compound & space group & case & functional & remark & result \\
\hline
gaseous MoO2HCl & - & name: chlorohydridodioxomolybdenum & CCSD(T)//ωB97X-D3(BJ) & not checked against measurements & IP_vert 12.16 eV; adiabatic ionization energy (AIE) including structural rearrangement of the cation 9.02 eV; VEA 1.75 eV; adiabatic electron affinity 2.40 eV; vertical electron detachment energy of the anion 2.72 eV \\
an O vacancy near the interface of amorphous HfO2 on amorphous In3GaZn2O8 & - & 0.4 Å into the amorphous HfO2 from interface 1, at a site bonded to 2 Hf + 1 In + 1 Zn, Fermi level at the VBM of amorphous In3GaZn2O8, against O2 molecules & HSE06 & one site in one model; includes a wider rearrangement of the stack; not converged with the cell's size; a lower structure may be missing; not checked against measurements & formation energy for a defect charge of +2 -0.32 eV \\
α-cristobalite SiO2(101) with 4.9 single silanols per nm² & - & band of the rock of CH2 bonded to C and Si (mixed with the antisymmetric Si-O stretch of O bonded to C and Si; the higher in wavenumber of 2 such; one mode per cell) at the reacting site after the step O-H* + Si(nPr)(OMe)3 → O-Si(nPr)(OMe)2* + MeOH, 1.6 nm² cell & PBEsol & not checked against measurements; the product may have lower forms & surface-normal component of the infrared intensity per cell 0.1 km/mol \\
OH-terminated amorphous HfO$_{2}$ (6.7 OH nm⁻²) & - & reaction Hhfac → hfac* + H* (by O-H scission; Hhfac = hexafluoroacetylacetone (enol)), 1.19 nm² supercell, gas pressure 10 Pa & transition-state theory on HSE06-D3(BJ)//r2SCAN+rVV10 & r2SCAN+rVV10 missed its lab check on sticking probabilities; no saddle was found; one patch of a glass that a learned potential made; the product can fall back, so it assumes a further step that takes 1 s & lg(r$_{net}$ / s⁻¹) per site, competing pathways excluded, T = 150 °C 4.1; lg(r$_{net}$ / s⁻¹) per site, competing pathways excluded, T = 250 °C 1.1; lg(r$_{net}$ / s⁻¹) per site, competing pathways excluded, T = 350 °C -1.4; lg(r$_{net}$ / s⁻¹) per site, competing pathways excluded, T = 450 °C -3.2 \\
In-Ga-Zn oxide (amorphous, 10:1:1 metal atomic ratio) & - & In atom (bonded to 7 O; to 6 O without the defect; 3.81 Å from the defect) at an O vacancy (charge 0; the missing O was bonded to 3 In; nearest metals In at 1.9 Å, In at 2.0 Å, In at 2.3 Å, In at 3.5 Å and In at 3.8 Å) & HSE06 on r2SCAN geometries & such values missed their lab check, which had only other elements; a learned potential made the glass; it may ionize in a larger cell; the sign means little, as η is near 1 & QCC C_Q for In-115 152 MHz \\
neutral Na atom interacting with a neutral Cs atom in vacuum & - & lowest electronic state identified & scalar-relativistic r2SCAN & - & energy of the highest occupied orbital at an internuclear distance of 2 Å -2.93 eV; energy of the highest occupied orbital at an internuclear distance of 2.2 Å -2.89 eV; energy of the highest occupied orbital at an internuclear distance of 2.4 Å -2.85 eV; energy of the highest occupied orbital at an internuclear distance of 2.6 Å -2.80 eV; energy of the highest occupied orbital at an internuclear distance of 2.8 Å -2.75 eV; energy of the highest occupied orbital at an internuclear distance of 3 Å -2.70 eV \\
gas-phase dissociative electron attachment e⁻ + GeHMe → GeH + CH3⁻ & - & - & PBE0-D3(BJ)//ωB97X-D3(BJ) & not checked against measurements & 0 K thermochemical limit for the reaction 2.72 eV \\
the reaction TiBr* → Ti* + Br* on Si-terminated C49-TiSi2(021) (axes a < c < b) & - & - & rev-vdW-DF2 & this method puts whole depositions too far uphill & ΔE$_{rxn}$ (species adsorbed separately) 0.62 eV \\
free-standing (110) film of 3 cation layers cut from zinc blende (F-43m) AlN & - & indices based on a 4.4 × 4.4 × 4.4 Å unit cell, bare surfaces & one-shot HSE06 on r2SCAN+rVV10 orbitals and geometries & not checked against measurements; the k-mesh can miss a band edge & E$_{vac}$ − E$_{VBM}$ averaged over both surfaces 5.94 eV; electron affinity χ (two-surface average) 3.16 eV; calculated band gap E$_{g}$ (counting any surface states) 2.8 eV \\
In-Ga-Zn oxide (amorphous, 2:3:1 metal atomic ratio) & - & O atom (bonded to 1 In and 2 Ga; 2.40 Å from the defect) at an O vacancy holding two H (charge 0; as two H on metals; the missing O was bonded to 2 In, 1 Ga and 1 Zn; nearest metals In at 1.8 Å, Ga at 2.1 Å, Zn at 2.4 Å, In at 2.4 Å and In at 3.4 Å) & r2SCAN & such values missed their lab check; a learned potential made the glass & ¹⁷O quadrupole coupling constant (C_Q) 4.82 MHz; quadrupolar asymmetry parameter η$_{Q}$ 0.52 \\
silicon (Si) & - & nickel on a lattice site (NiSi), charge -2, spin 1, about C3v symmetry, nucleus: Si with 4 Si at 2.35 to 2.36 Å, 6.02 Å from the atom with the most spin, mean of 3 alike & DD-PBE0 on HSE06 geometries & - & site spin magnetisation (Voronoi-cell integration) 0.011 electrons \\
substitutional boron impurity on a host site 4.6 Å below the stepped (211) face of iridium & - & structural relaxation displaces boron from the site & rev-vdW-DF2 & - & B height above the topmost atoms of the clean surface -5.59 Å; off-site displacement of B 1.21 Å; r(B–nearest Ir) 2.07 Å; net Bader charge of B 0.42 e; greatest distance moved by a host atom 0.06 Å \\
bare Ru(0001) slab & - & reaction Ru(dmbd)(CO)3 → Ru(dmbd)(CO)2* + CO* (Ru(dmbd)(CO)3 = tricarbonyl(2,3-dimethylbutadiene)ruthenium) at a full inhibitor layer of butanal (bound by butanal → C4H7O* + ½ H2; 3.8 per nm²), less one molecule per cell,, 1.57 nm² surface unit cell & optB88-vdW//r2SCAN+rVV10 & not checked against measurements; a higher saddle may lie on the way; an unconfirmed saddle; the inhibitors move aside, over an unknown barrier & saddle-point energy relative to the isolated reactants -2.37 eV \\
BN & F-43m & C on N's site, charge -1 & r2SCAN & - & d_C–B (4 nearest B) 1.55 Å; C–B bond-stretching stiffness for each of the 4 B atoms closest to C 16.7 eV/Å² \\
gas-phase reaction Al(CH3CH(CH2)CH3)3 → AlH(CH3CH(CH2)CH3)2 + CH3C(CH2)CH3 & - & - & ωB97M-V//PBE0-D3(BJ) & this method missed its lab check & 298 K enthalpy of reaction 107.8 kJ/mol \\
gas-phase reaction CoCl2(tmeda) → CoCl2 + tmeda & - & tmeda: tetramethylethylenediamine & ωB97M(2)//PBE0-D3(BJ) & not checked against measurements & ΔH$_{diss}$(298 K) of the bond 226.2 kJ/mol \\
Ge(100)-2×1:H, with a single H on every dimer atom & - & reaction Ge-H* + SiH2Cl2 → Ge-Cl* + SiH3Cl, 1.28 nm² supercell, gas pressure 10 Pa & transition-state theory on rev-vdW-DF2//r2SCAN+rVV10 & this method missed its lab check on sticking probabilities & lg(r$_{net}$ / s⁻¹) per site, competing pathways excluded, T = 150 °C -11.0; lg(r$_{net}$ / s⁻¹) per site, competing pathways excluded, T = 250 °C -8.7; lg(r$_{net}$ / s⁻¹) per site, competing pathways excluded, T = 350 °C -7.2; lg(r$_{net}$ / s⁻¹) per site, competing pathways excluded, T = 450 °C -6.1 \\
molybdenum phosphide (MoP) & P$\bar{6}$m2 & free-standing (11$\bar{2}$0) slab, 0.49 nm thick,, 3-layer slab & r2SCAN & this method missed its lab check on elements' work functions & workfunction ϕ 4.80 eV \\
neutral Ga atom interacting with a neutral Ir atom in vacuum & - & lowest-energy state found, zero impact parameter, as a function of c.m. collision energy & scalar-relativistic Hartree-Fock & not checked against measurements & apsis of the collision at 300 eV 0.893 Å; apsis of the collision at 1000 eV 0.665 Å; apsis of the collision at 3000 eV 0.4921 Å \\
reaction SiH3OCH(CH2N(CH3)2)(CH3)* → dmap* + SiH3* on Ni/Si-terminated NiSi(010) (axes b < a < c) & - & dmap: 1-dimethylamino-2-propoxide & harmonic transition-state theory on rev-vdW-DF2 & this method missed its lab check on barriers; a pose with a barely broken bond is lower; the saddle has no imaginary mode on a rigid slab; the barrier may be too low, as DFT didn't follow the whole path; it probably has a faster way to split & base-10 logarithm of the per-site reverse rate constant in s⁻¹ at 300 °C and unit coverages 5.3 \\
Al(dmap)(CH3) adsorbed on Al-terminated θ-CuAl2(001) precovered with 10.9 O per nm² & - & 1.83 nm² cell, dmap: 1-dimethylamino-2-propoxide & optB88-vdW//rev-vdW-DF2 & the same calculation in rev-vdW-DF2 missed its lab check on clean surfaces; the surface itself rearranges; the layer rearranges into a lower form than its reference; the clean surface's cell may differ in width & shift in adsorption energy vs. the clean surface (positive if weaker) -1.17 eV \\
bixbyite indium(III) oxide & - & native oxygen interstitial next to silicon incorporated on the indium sublattice ($\mathrm{O_{i}}$–$\mathrm{Si_{In}}$), charge +2, spin 1/2, on the In site with 6 O at a mean 2.19 Å, about C1 symmetry, nucleus: In with 6 O at 2.11 to 2.21 Å, 4.47 Å from the atom with the most spin & DD-PBE0 on HSE06 geometries & - & quadrupolar coupling constant C$_{Q}$ of ¹¹⁵In 134 MHz; site spin magnetisation (Voronoi-cell integration) 0.001 electrons \\
CH$_{2}$CH$_{2}$OH adsorbed on the Rh(111) surface precovered with 9.9 × 10^14 CO/cm² & - & 1.01 nm² surface supercell & r2SCAN+rVV10//rev-vdW-DF2 & the same calculation in rev-vdW-DF2 missed its lab check on clean surfaces; the slab's lower magnetic state isn't used & formation energy taking CH$_{4}$(g), H$_{2}$O(g) and H$_{2}$(g) as reference states 1.61 eV; shift in adsorption energy vs. the clean surface (positive if weaker) 0.23 eV \\
tetragonal yttrium dicarbide & - & - & TASK & not checked against measurements & S$_{F}$, summed over both spins 27.7 Å⁻²; average carrier speed at the Fermi level 11.4 ×10⁵ m/s; g(E$_{F}$), electronic density of states per atom at the Fermi level 0.222 states/(eV atom) \\